DFT results

## Ti3CuRh2 (Cmmm, #65), on the lattice of Rh2CuAl3
HSE06 results
calculated energy band gap: 0.00 eV

## CuTa2As4 (P-4m2, #115)
r2SCAN results
formation energy: -0.12 eV/atom

## InCuSe2 (R-3m), on the lattice of YCuSe2
optPBE-vdW results
softest optical mode frequency at q = 0 (negative if unstable): 63.28 cm^-1

## AgHfZr (P4/nmm, #129), on the lattice of ZrTaAg
r2SCAN results
average nearest-neighbor distance ⟨d_NN⟩: 2.890 Å
Hf-site bond length averaged over the 14 nearest neighbours: 3.183 Å

## Ca3SiF2 (Cmcm, #63)
PBE0 results
volume: 21.5 Å^3/atom

## CrTi5Se6 (P-31m, #162)
PBEsol+DMFT results
long-time d-shell moment in the paramagnet (maximum over sites): 3.696 μ_B
highest instantaneous on-site magnetic moment of the d electrons: 3.913 μ_B

## Ba2V3O9 (P21)
PET-OMat-S (machine-learned potential) results
softest optical mode frequency at q = 0 (negative if unstable): 55.03 cm^-1

## InCuHf2 (P4/mmm, #123)
PBEsol results
bulk resistivity × MFP, directional mean: 15.29 10⁻¹⁶ Ω m²
ρ_0λ within the basal plane: 12.67 10⁻¹⁶ Ω m²
ρλ along the c-axis: 26.07 10⁻¹⁶ Ω m²
polycrystalline Poisson's ratio ν (Hill average): 0.338
longitudinal sound velocity v_l (polycrystalline): 3.875 km/s
v_t (polycrystal): 1.919 km/s

## In2ZnTi (P4/mmm, #123), on the lattice of ScZnIn2
PBEsol results
resistivity ρ at 300 K: 14.9 μΩ-cm

## BaLaNO (R3m), +1.5% biaxial strain in the (10-10) plane, other dimensions held
HSE06 results
calculated direct band gap: 2.085 eV
total energy per atom referenced to zero strain: 5.601 meV atom⁻¹
average in-plane stress (σ_xx + σ_yy)/2 (tensile > 0): 2.897 GPa

## TiSi2C3 (P3m1, #156)
PET-OMAD-S+D3(BJ) (machine-learned potential) results
remark: without LO-TO splitting
highest optical phonon frequency at Γ: 878 cm^-1

## LiCuPt2 (Pmmm, #47)
PBEsol results
remark: without LO-TO splitting
highest optical phonon frequency at Γ: 444 cm^-1